When CdGeHfO6Zn [R3] (+0.75% (0001) biaxial strain) is calculated with PBE, the strain energy per atom is 1.351 meV atom⁻¹ and the direction-averaged in-plane stress σ_ip (positive for tension) is 2.652 GPa.

We ran MACE-MPA-0 (machine-learned potential) on Co5Pd3Si8 [Cm] (uniaxial strain ε = +1% along [100]) and found that its strain energy per atom is 0.379 meV atom⁻¹ and its stress along the uniaxial loading direction (positive for tension) is 0.986 GPa.

We ran LDA on zincblende GaN [F-43m] (uniaxial strain ε = +1.5% along [111]) and found that its strain energy per atom is 2.946 meV atom⁻¹ and its stress along the uniaxial loading direction (positive for tension) is 5.584 GPa.

We ran PBE on Bi2HfSb4Sr [P4/mmm] (+2% (001) biaxial strain) (remark: doubtful: it includes the strain energy of another functional's geometry) and found that its strain energy per atom is -3.405 meV atom⁻¹.

When Bi2Ni3Sn2 [Cm] (uniaxial strain ε = +2% along [100]) is calculated with SevenNet-0 (machine-learned potential), the strain energy per atom is 1.131 meV atom⁻¹ and the stress along the uniaxial loading direction (positive for tension) is 0.780 GPa.

We ran PET-OMAD-S (machine-learned potential) on a two-dimensional crystal of SeTe3W2 (under an in-plane biaxial strain of -0.75%) and found that its strain energy per atom is 1.563 meV atom⁻¹ and its mean normal membrane stress (tension positive) is -0.986 N/m.

When AsGa6P2Sb3 [Pm] (-2.4% equibiaxial strain in (001), other strain components zero) is calculated with PET-MAD-S 1.6 (machine-learned potential), the strain energy per atom is 13.65 meV atom⁻¹ and the direction-averaged in-plane stress σ_ip (positive for tension) is -3.888 GPa.

We ran PBEsol on O8Si3Sn [Cmmm] (uniaxial strain ε = -1.2% along [100]) and found that its strain energy per atom is 2.111 meV atom⁻¹ and its stress along the uniaxial loading direction (positive for tension) is -5.932 GPa.

When GaAlNP [Pmc21] (-1.5% biaxial strain in the (001) plane) is calculated with RPBE+D3, the strain energy per atom is 5.816 meV atom⁻¹ and the direction-averaged in-plane stress σ_ip (positive for tension) is -4.058 GPa.

When a two-dimensional crystal of Br6PbZr (under an in-plane biaxial strain of -1.5%) is calculated with PET-OMAD-S (machine-learned potential), the strain energy per atom is 1.203 meV atom⁻¹ and the mean normal membrane stress (tension positive) is -0.221 N/m.

When CuGaSTe [R3m] (uniaxial strain ε = +2% along [0001]) is calculated with PET-MAD-S 1.6 (machine-learned potential), the strain energy per atom is 2.473 meV atom⁻¹ and the stress along the uniaxial loading direction (positive for tension) is 1.669 GPa.

When tetragonal O3SrTi (uniaxial strain ε = +3% along [001]) is calculated with PET-OMat-S (machine-learned potential), the strain energy per atom is 7.513 meV atom⁻¹ and the stress along the uniaxial loading direction (positive for tension) is 6.363 GPa.

We ran rigid-ion Morse (force field) on Mg4Zn3O7 [R-3m] (+2.25% uniaxial strain along [0001], other dimensions held) and found that its strain energy per atom is 4.716 meV atom⁻¹ and its stress along the uniaxial loading direction (positive for tension) is 7.130 GPa.

We ran PBEsol on O6Pb2SnTi [Pmm2] ([010], [001] shear strain component = +1.8%) and found that its strain energy per atom is 0.246 meV atom⁻¹ and its tangential stress is 0.677 GPa.

We ran PBE on rocksalt AlN (+1% (111) biaxial strain) and found that its strain energy per atom is 3.575 meV atom⁻¹ and its direction-averaged in-plane stress σ_ip (positive for tension) is 6.671 GPa.

When Mg3O8Zn5 [P3m1] ([11-20], [0001] shear strain component = +4.5%) is calculated with PET-OMat-S (machine-learned potential), the strain energy per atom is 3.444 meV atom⁻¹ and the tangential stress is 1.941 GPa.

When LuO3Y [P3m1] (+3.6% equibiaxial strain in (0001), other strain components zero) is calculated with PBE, the strain energy per atom is 37.60 meV atom⁻¹ and the direction-averaged in-plane stress σ_ip (positive for tension) is 11.87 GPa.

When BGaO2S [Ima2] ([010], [001] shear strain component = +1.2%) is calculated with PET-MAD-S 1.6 (machine-learned potential), the strain energy per atom is 0.182 meV atom⁻¹ and the tangential stress is 0.315 GPa.

We ran SevenNet-l3i5 (machine-learned potential) on MgO2Zn [Pmn2_1] (-0.5% (001) biaxial strain) and found that its strain energy per atom is 0.269 meV atom⁻¹ and its direction-averaged in-plane stress σ_ip (positive for tension) is -0.667 GPa.

We ran PET-OMat-S (machine-learned potential) on Co3Ni2Si10 [C2/m] ([010], [001] shear strain component = +2.25%) and found that its strain energy per atom is 1.001 meV atom⁻¹ and its tangential stress is 1.113 GPa.

We ran rev-vdW-DF2 on cubic double perovskite Ba2NbO6Y (+2% equibiaxial strain in (111), other strain components zero) and found that its strain energy per atom is 12.15 meV atom⁻¹ and its direction-averaged in-plane stress σ_ip (positive for tension) is 6.041 GPa.

When BNbSi2 [R3m] (+3% equibiaxial strain in (0001), other strain components zero) is calculated with PET-OMAD-S (machine-learned potential), the strain energy per atom is 21.58 meV atom⁻¹ and the direction-averaged in-plane stress σ_ip (positive for tension) is 8.089 GPa.

When NiO [Fm-3m] (+2.4% equibiaxial strain in (001), other strain components zero) is calculated with rigid-ion Morse (force field) (remark: not the ground state), the strain energy per atom is 13.68 meV atom⁻¹ and the direction-averaged in-plane stress σ_ip (positive for tension) is 9.168 GPa.

We ran PBEsol on Li2NbO6Ta [R-3] (uniaxial strain ε = -2% along [1-100]) and found that its strain energy per atom is 3.235 meV atom⁻¹ and its stress along the uniaxial loading direction (positive for tension) is -4.515 GPa.

We ran CHGNet 0.3.0 (machine-learned potential) on GeO4Sn [Cmmm] (+2% (001) biaxial strain) and found that its strain energy per atom is 6.921 meV atom⁻¹ and its direction-averaged in-plane stress σ_ip (positive for tension) is 4.696 GPa.

When O4SiSn [Pmn2_1] (+1% (001) biaxial strain) is calculated with rigid-ion Morse (force field), the strain energy per atom is 2.479 meV atom⁻¹ and the direction-averaged in-plane stress σ_ip (positive for tension) is 3.871 GPa.

We ran PET-OMat-S (machine-learned potential) on Co2NiS4 [Fd-3m] (uniaxially strained by +1.6% along [110], zero transverse strain) and found that its strain energy per atom is 1.741 meV atom⁻¹ and its stress along the uniaxial loading direction (positive for tension) is 2.811 GPa.

We ran CHGNet 0.3.0 (machine-learned potential) on AlGaN4Sc2 [P3m1] (-0.8% (0001) biaxial strain) and found that its strain energy per atom is 0.993 meV atom⁻¹ and its direction-averaged in-plane stress σ_ip (positive for tension) is -1.629 GPa.

When Fe5Ni [Cmmm] (+0.75% (001) biaxial strain) is calculated with EAM (force field), the strain energy per atom is 1.496 meV atom⁻¹ and the direction-averaged in-plane stress σ_ip (positive for tension) is 2.790 GPa.

When In4Al2As5Sb [Cm] (+2% biaxial strain in the (100) plane) is calculated with r2SCAN, the strain energy per atom is 8.207 meV atom⁻¹ and the direction-averaged in-plane stress σ_ip (positive for tension) is 2.347 GPa.

We ran MACE-MPA-0+D3(BJ) (machine-learned potential) on KLaSn2O6 [P4/mmm] (+6.75% shear strain between [110] and [001]) and found that its strain energy per atom is 14.49 meV atom⁻¹ and its tangential stress is 5.098 GPa.

When Ga7N4P3 [R3m] (uniaxial strain ε = +1% along [0001]) is calculated with PBEsol, the strain energy per atom is 1.000 meV atom⁻¹ and the stress along the uniaxial loading direction (positive for tension) is 2.190 GPa.